Simulation summary

Task: estimate the r2SCAN+rVV10 result for Y4MnSe7 (Cm, monoclinic).
Answer: 11 component of the elastic stiffness tensor in Voigt notation 105 GPa, 12 component of the elastic stiffness tensor in Voigt notation 41.3 GPa, 13 component of the elastic stiffness tensor in Voigt notation 49.5 GPa, 22 component of the elastic stiffness tensor in Voigt notation 136 GPa, 23 component of the elastic stiffness tensor in Voigt notation 41.6 GPa and 33 component of the elastic stiffness tensor in Voigt notation 111 GPa

Task: estimate the r2SCAN+rVV10 result for GeTeSe (P1, triclinic).
Answer: 24 component of the elastic stiffness tensor in Voigt notation -3.3 GPa, 25 component of the elastic stiffness tensor in Voigt notation -2.5 GPa, 26 component of the elastic stiffness tensor in Voigt notation -0.3 GPa, 34 component of the elastic stiffness tensor in Voigt notation 2.9 GPa, 35 component of the elastic stiffness tensor in Voigt notation -2.4 GPa and 36 component of the elastic stiffness tensor in Voigt notation 1.1 GPa

Task: estimate the DFT (r2SCAN) result for Mg3AsN (P4/mbm, tetragonal).
Answer: 11 component of the elastic stiffness tensor in Voigt notation 203 GPa, 12 component of the elastic stiffness tensor in Voigt notation 32.2 GPa, 13 component of the elastic stiffness tensor in Voigt notation 50.0 GPa, 33 component of the elastic stiffness tensor in Voigt notation 177 GPa, 44 component of the elastic stiffness tensor in Voigt notation 86.8 GPa and 66 component of the elastic stiffness tensor in Voigt notation 70.1 GPa

Task: estimate the DFT (r2SCAN) result for BaCaSn (Pnma, orthorhombic).
Answer: 44 component of the elastic stiffness tensor in Voigt notation 25.9 GPa, 55 component of the elastic stiffness tensor in Voigt notation 17.9 GPa and 66 component of the elastic stiffness tensor in Voigt notation 24.1 GPa

Q: What does r2SCAN+rVV10 give for CaLa5Te8 (I-4, tetragonal)?
A: The 16 component of the elastic stiffness tensor in Voigt notation is 1.0 GPa.

Q: What does DFT (r2SCAN) give for Nb4RhPt3 (C2/m, monoclinic)?
A: The 46 component of the elastic stiffness tensor in Voigt notation is -10.3 GPa.

Q: What does DFT (r2SCAN) give for CaLaGa (P63/mmc, hexagonal)?
A: The 11 component of the elastic stiffness tensor in Voigt notation is 82.4 GPa, the 12 component of the elastic stiffness tensor in Voigt notation is 38.4 GPa, the 13 component of the elastic stiffness tensor in Voigt notation is 13.7 GPa, the 33 component of the elastic stiffness tensor in Voigt notation is 86.7 GPa and the 44 component of the elastic stiffness tensor in Voigt notation is 32.0 GPa.

Q: What does DFT (r2SCAN) give for SrPd4Si2 (P42/mnm, tetragonal)?
A: The 11 component of the elastic stiffness tensor in Voigt notation is 169 GPa, the 12 component of the elastic stiffness tensor in Voigt notation is 103 GPa, the 13 component of the elastic stiffness tensor in Voigt notation is 114 GPa, the 33 component of the elastic stiffness tensor in Voigt notation is 193 GPa, the 44 component of the elastic stiffness tensor in Voigt notation is 65.8 GPa and the 66 component of the elastic stiffness tensor in Voigt notation is 63.4 GPa.